Simulation summary

formula, symmetry, case, functional, result
hexagonal C2Cr, P6/mmm, in the CrB2 lattice, OFR2, density of states N(E) averaged over approximately EF ± 0.2 eV 0.433 states/eV per atom; avg. Fermi velocity vF 4.963 10⁵ m/s; spin polarization ratio near the Fermi energy 20.10 %; maximum site-projected spin moment 2.601 μ_B
orthorhombic CoPd5, Cmmm, -, PBEsol, "density of states N(E) averaged over approximately EF ± 0.2 eV 1.429 states/eV per atom; spin polarization ratio near the Fermi energy -53.18 %; maximum site-projected spin moment 2.099 μ_B; MCA energy (positive for easy-axis anisotropy) -0.020 meV/atom; MCA energy density (+ easy axis, − easy plane) -0.234 MJ/m³; M_orb for the most magnetic atomic species 0.122 μ_B"
tetragonal CdNiPtTi, I-4m2, -, LAK, density of states N(E) averaged over approximately EF ± 0.2 eV 0.446 states/eV per atom; avg. Fermi velocity vF 2.258 10⁵ m/s
monoclinic Fe3Ni2Pd3Pt2, Pm, -, r2SCAN, density of states N(E) averaged over approximately EF ± 0.2 eV 0.750 states/eV per atom; spin polarization ratio near the Fermi energy -57.79 %; maximum site-projected spin moment 3.249 μ_B
LaTeSe2O, P4/nmm, +0.75% biaxial strain in the (001) plane, r2SCAN, density of states N(E) averaged over approximately EF ± 0.2 eV 0.156 states/eV per atom; strain energy per atom 1.330 meV/atom; mean in-plane stress (negative in compression) 1.271 GPa
monoclinic AgNi3Sn3, Cm, -, HISS, density of states N(E) averaged over approximately EF ± 0.2 eV 0.298 states/eV per atom
orthorhombic AsGaIn2P2, Immm, -, r2SCAN, density of states N(E) averaged over approximately EF ± 0.2 eV 0.509 states/eV per atom
tetragonal Al5Cu3NiPt, P4mm, -, r2SCAN, density of states N(E) averaged over approximately EF ± 0.2 eV 0.217 states/eV per atom; isotropic shear modulus μ (Hill approximation) 59.25 GPa; VRH Young's modulus 157.6 GPa; C11 189.2 GPa; C12 121.1 GPa; C13 146.3 GPa
monoclinic C2Nb2Ta, C2/c, -, HSE06, density of states N(E) averaged over approximately EF ± 0.2 eV 0.285 states/eV per atom; isotropic shear modulus μ (Hill approximation) 150.2 GPa; VRH Young's modulus 377.0 GPa; ν (Hill average) 0.255; polycrystalline longitudinal elastic wave velocity vl 6.734 km s⁻¹; polycrystalline shear wave velocity 3.861 km s⁻¹
trigonal Al3Ni2Ru, P-3m1, -, mBEEF, density of states N(E) averaged over approximately EF ± 0.2 eV 0.498 states/eV per atom
tetragonal CrRh6Y, P4/mmm, in the YCrPt6 lattice, PBEsol, density of states N(E) averaged over approximately EF ± 0.2 eV 1.008 states/eV per atom; spin polarization ratio near the Fermi energy 5.91 %; M_orb for the most magnetic atomic species 0.006 μ_B
monoclinic Co3In2Pd2, C2/m, -, PBEsol, density of states N(E) averaged over approximately EF ± 0.2 eV 0.982 states/eV per atom; spin polarization ratio near the Fermi energy -58.02 %; isotropic shear modulus μ (Hill approximation) 37.08 GPa; VRH Young's modulus 102.8 GPa; maximum site-projected spin moment 1.580 μ_B; ν (Hill average) 0.386